1. C14H18O12S2Zn (P-1), (10-1) surface, ending in O (out of CH2O2S) over H2O (out of H4O), 2 H (out of H4O), CH2OS (out of CH2O2S) and C: r²SCAN+rVV10 ESS − EV (filled surface states) 0.64 eV, mean of the two principal surface stresses (tension positive) 0.4 N/m
2. beta-PbO (Pbcm), Sr on Pb's site, in the growth that favours it most: r²SCAN+rVV10 with HSE06 band edges formation energy in the 0 charge state with the Fermi level at the valence band maximum 0.48 eV, formation energy in the -1 charge state with the Fermi level at the valence band maximum 3.95 eV, formation energy in the -2 charge state with the Fermi level at the valence band maximum 6.99 eV
3. zinc fluorotitanate (R-3, No. 148), S incorporated on the F sublattice: r²SCAN with HSE06 band edges (remark: further charges may be stable) luminescence band width at 300 K for capture of a hole by the defect with charge -1 0.74 eV
4. dibarium trisilicate (P21/c, No. 14): r²SCAN nearest-neighbour Si–O distance 1.58 angstrom, nearest-neighbour Ba–O distance 2.65 angstrom